* gaseous IrO2: PBE0-D3(BJ) Ir-O distance (centre to ligand) 1.679 Å, intrinsic atomic orbital charge on the central Ir 1.18 e, Bader charge on the central Ir 1.47 e
* gas-phase ligand exchange Ir(acac)(CO)2 + AlH(CH3)2 → IrH(CO)2 + Al(acac)(CH3)2, acac: acetylacetonate: ωB97X-D3(BJ) Ir-O distance (reacting bond in the first reactant) 2.04 Å, Ir-O Mayer bond order (reacting bond in the first reactant) 0.94, Hirshfeld charge on the Ir in the first reactant 0.09 e, Al-H distance (reacting bond in the second reactant) 1.59 Å, Al-H Mayer bond order (reacting bond in the second reactant) 0.94, Hirshfeld charge on the Al in the second reactant 0.55 e
* gaseous IrO⁻, triplet, anion of: iridium monoxide: ωB97X-D3(BJ) Ir-O distance 1.700 Å
* gaseous Ir(dmap)3, dmap: 1-dimethylamino-2-propoxo: PBE0-D3(BJ) Ir-O distance (centre to ligand) 1.994 Å, Ir-N distance (centre to ligand) 2.215 Å, intrinsic atomic orbital charge on the central Ir 1.03 e, Bader charge on the central Ir 1.30 e
* gaseous Ir(acac)(cod)⁺, doublet, cation of: (acetylacetonato)(1,5-cyclooctadiene)iridium: ωB97X-D3(BJ) Ir-O distance (center to ligand) 2.009 Å, shortest Ir-C distance (center to ligand) 2.140 Å, longest Ir-C distance (center to ligand) 2.145 Å, O-Ir-O angle 91 degrees, O-Ir-cod angle 135 degrees
* gas-phase protolysis IrCp(CO)2 + CH3OH → Ir(CH3O)(CO)2 + CpH: ωB97X-D3(BJ) Ir-O distance (new bond in the first product) 1.88 Å, Ir-O Mayer bond order (new bond in the first product) 0.92, Hirshfeld charge on the Ir in the first product 0.15 e, H-C distance (new bond in the second product) 1.11 Å, H-C Mayer bond order (new bond in the second product) 0.92
* gaseous IrOBr, name: bromooxoiridium: ωB97X-D3(BJ) Ir-O distance 1.655 Å, Ir-Br distance 2.291 Å, Br-Ir-O angle 152 degrees
* the transition state of the gas-phase ligand exchange Ir(acac)(CO)2 + SiH(CH3)3 → IrH(CO)2 + Si(CH3)3(OC(CH3)(CHC(CH3)(O))), singlet path, step 2 of 2; acac: acetylacetonate: ωB97X-D3(BJ) Ir-O distance (bond that the reaction breaks) 2.25 Å, Ir-O Mayer bond order (bond that the reaction breaks) 0.32, Si-H distance (bond that the reaction breaks) 3.08 Å, Si-H Mayer bond order (bond that the reaction breaks) 0.00, Ir-H distance (bond that the reaction forms) 1.64 Å, Ir-H Mayer bond order (bond that the reaction forms) 0.86
* gaseous IrOF4⁻, triplet, anion of: tetrafluorooxoiridium: ωB97X-D3(BJ) Ir-O distance 1.716 Å, Ir-F distance (center to ligand) 1.933 Å, smallest F-Ir-F angle 89 degrees, largest F-Ir-F angle 162 degrees, F-Ir-O angle 99 degrees
* product complex of the gas-phase protolysis Ir(acac)(CO)2 + H2O2 → Ir(OOH)(CO)2 + Hacac, singlet; Hacac: acetylacetone (enol), acac: acetylacetonate: ωB97X-D3(BJ) Ir-O distance (bond that the reaction breaks) 2.12 Å, Ir-O Mayer bond order (bond that the reaction breaks) 0.29, H-O distance (bond that the reaction breaks) 3.96 Å, H-O Mayer bond order (bond that the reaction breaks) 0.00, Ir-O distance (bond that the reaction forms) 2.01 Å, Ir-O Mayer bond order (bond that the reaction forms) 0.66
* gaseous IrO⁺, quintet, cation of: iridium monoxide: ωB97X-D3(BJ) Ir-O distance 1.713 Å
* transition state of the gas-phase ligand exchange Ir(acac)(CO)2 + SiH2Cl2 → IrH(CO)2 + SiHCl2OC(CH3)(CHC(CH3)(O)), singlet path; acac: acetylacetonate: ωB97X-D3(BJ) Ir-O distance (breaking bond) 2.07 Å, Ir-O Mayer bond order (breaking bond) 0.47, Si-H distance (breaking bond) 1.56 Å, Si-H Mayer bond order (breaking bond) 0.68, Ir-H distance (forming bond) 1.81 Å, Ir-H Mayer bond order (forming bond) 0.30